Simulation summary

1. Ru2RhAl3 (P4/mmm), point defect Au_Rh, 1 in 4: r2SCAN meta-GGA lattice constant a 2.998 Å, lattice constant c 8.959 Å, mean distance from the doped site to its 8 nearest neighbours 2.699 Å, change in volume per atom 1.402 %
2. cupric oxide (P4_2/mmc), point defect Si_O, 1 in 16: r2SCAN meta-GGA lattice constant a 2.949 Å, lattice constant c 5.129 Å, mean distance from the doped site to its 4 nearest neighbours 2.198 Å, change in volume per atom 3.940 %